Computed values

Crystal; Theory; Remark; Result
crystalline HfC on amorphous Al2O3 with 4.5 O/nm² between them; r²SCAN with HSE06 band edges; "a learned potential made the glass; doubtful"; barrier height ΦBp 4.591 eV
crystalline Ti3AlC4 deposited on a-ZrO2, with 4.5 O/nm² at the interface; r²SCAN with HSE06 band edges; "a learned potential made the glass; doubtful"; barrier height ΦBp 4.268 eV
NbZn deposited on a-ZrO2; r²SCAN with HSE06 band edges; "a learned potential made the glass; doubtful"; barrier height ΦBp 4.021 eV
crystalline osmium deposited on a-Al2O3, with 7 O/nm² at the interface; r²SCAN with HSE06 band edges; "a learned potential made the glass; doubtful"; barrier height ΦBp 2.465 eV
crystalline Rh3Hf deposited on a-Al2O3, with 7 O/nm² at the interface; r²SCAN with HSE06 band edges; "a learned potential made the glass; doubtful"; barrier height ΦBp 3.229 eV
largely disordered PbPt deposited on a-HfO2, with 4.5 O/nm² at the interface; r²SCAN with HSE06 band edges; "a learned potential made the glass; doubtful"; barrier height ΦBp 2.616 eV
Ti on amorphous Al2O3; r²SCAN with HSE06 band edges; "a learned potential made the glass; doubtful"; barrier height ΦBp 4.623 eV
iron deposited on a-ZrO2; r²SCAN with HSE06 band edges; "a learned potential made the glass; doubtful"; barrier height ΦBp 3.625 eV
AlFe deposited on a-Al2O3; r²SCAN with HSE06 band edges; "a learned potential made the glass; doubtful"; barrier height ΦBp 4.73 eV
a-Zr0.9Sc0.1O1.95/gallium nitride interface; r²SCAN with hybrid band edges; a learned potential made the glass; valence band step from Zr0.9Sc0.1O1.95 to GaN 1.149 eV
largely disordered BeZr on amorphous ZrO2 with 4.5 O/nm² between them; r²SCAN with HSE06 band edges; "a learned potential made the glass; doubtful"; barrier height ΦBp 4.265 eV
1L-PbI2 on a tungsten(110) electrode; r²SCAN+rVV10 with HSE06 band edges; "the sheet didn't stay whole; this method failed a lab check: a barrier's change between two contacts, against spectra"; barrier height ΦBp 1.23 eV